DFT results

We ran DFT-r2SCAN on SrPdAuSi₂ [I4̄m2] (under uniaxial strain of +2.4% in the [110] direction) and found that its volume is 19.3 Å³/atom.
We ran r2SCAN+rVV10 on Zn3Ag [P-6m2] and found that its volume is 14.8 Å³/atom.
We ran EAM (force field) on TaCu3 [P4/mmm] and found that its volume is 13.1 Å³/atom.
We ran MACE-MPA-0 (machine-learned potential) on K₂AcLaSe₄ [P2/m] (remark: without LO-TO splitting) and found that its top optical phonon is 152 cm-1.